First-principles data

DFT-PBE gives Cd2SSe (P3m1) a formation energy per atom of -0.62 eV/atom.